* Rh4CuAl5 in P4/mmm, Co substituting for Rh (site 2 of 2), 1 in 16: r2SCAN mean density of states in a window of roughly ±0.4 eV centred on EF 0.254 states/eV per atom
* orthorhombic intermetallic ScNiZnAl in Imm2: r2SCAN volume 14.6 A^3/atom
* tetragonal Ti₂IrRhNi₂Al₂ in P-4m2, Hf_Ti, 1 in every 8 substituted: r2SCAN lattice parameter along the a axis 4.256 Å, c 6.011 Å, mean distance between the dopant and its 8 nearest neighbours 2.671 Å, relative change in volume per atom 1.273 %
* tetragonal Cd₄FeOSe₄(100) surface in I-4, film 9.1 angstroms in thickness: PBEsol workfunction 4.72 eV